Simulation summary

InLa$_{2}$Ru$_{6}$Si$_{3}$ (space group Pmm2), +1.5% [001] uniaxial strain / GGA-PBEsol / cell volume per atom 17 Å³/atom
GeMoSi$_{3}$Ti (space group C2), biaxially strained by -2.25% in the (001) plane / PET-MAD-S 1.6 (machine-learned potential) / E$_{strained}$ − E$_{unstrained}$ 14.30 meV/atom / average in-plane stress (tensile positive) -7.645 GPa
AlGaInSb$_{3}$ (space group Imm2), uniaxially strained by +1% along [001], zero transverse strain / PET-MAD-S 1.6 (machine-learned potential) (remark: without LO-TO splitting) / highest-frequency Γ mode without LO–TO splitting 314 cm⁻¹
ordered Sn$_{0.5}$Ge$_{0.25}$Si$_{0.25}$ (space group Cm), +0.8% [100] uniaxial strain / GGA-PBE / calculated band gap E$_{g}$ 0.0 eV
Mo$_{4}$TaTiW$_{2}$ (space group P4/mmm), biaxially strained by +1.5% in the (001) plane / vdW-DF2 / electronic DOS in a window of about ±0.2 eV centered on the Fermi energy 0.654 states/eV per atom / E$_{strained}$ − E$_{unstrained}$ 9.554 meV/atom / average in-plane stress (tensile positive) 5.840 GPa
MoRu4 (space group P-6m2), -1% biaxial strain in the (0001) plane / PET-OMat-S (machine-learned potential) / cell volume per atom 14 Å³/atom
GeSbScSe$_{5}$Sn (space group P3m1) / rVV10 / average electron effective mass 0.55 m_e
ordered MgS$_{0.875}$Se$_{0.125}$ (space group P3m1) / GGA-PBE / hole effective mass (harmonic mean over directions) 0.686 m_e
CoMo$_{2}$Ni$_{2}$ (space group I4mm) / AM05 (remark: doubtful: it includes the strain energy of another functional's geometry) / formation energy from the elements 0.1 eV/atom
MoSe$_{4}$Sn (space group P-6m2) / PBE+D3(BJ) (remark: without LO-TO splitting) / highest-frequency Γ mode without LO–TO splitting 315 cm⁻¹
PtSe$_{4}$Sn, nanosheet, biaxial strain ε$_{∥}$ = +2% / GGA-PBEsol (remark: without LO-TO splitting) / highest-frequency Γ mode without LO–TO splitting 231 cm⁻¹
CuPt-ordered GaP$_{0.5}$As$_{0.5}$ / DFT-LDA / cell volume per atom 21 Å³/atom
Se$_{4}$SnTi (space group Cmmm) / SCAN / electronic DOS in a window of about ±0.2 eV centered on the Fermi energy 0.204 states/eV per atom
InBAsSb (space group Pmm2), +0.5% biaxial strain in the (001) plane / PET-MAD-S 1.6 (machine-learned potential) (remark: doubtful: it relaxed to a cell whose proportions differ from the given one's by over 8%) / cell volume per atom 23 Å³/atom
HfMnZn (space group Ama2) / GGA-PBEsol / electronic DOS in a window of about ±0.4 eV centered on the Fermi energy 0.933 states/eV per atom / maximum local spin moment 0.003 μ_B
ordered In$_{0.625}$Ga$_{0.375}$Te (space group C2), shear strain of +1.5% between the [100] and [010] directions / r²SCAN / mean nearest-neighbour distance 2.773 Å / d$_{min}$(Te–first shell) 2.645 Å / distance from tellurium to the furthest atom in its first coordination sphere 3.248 Å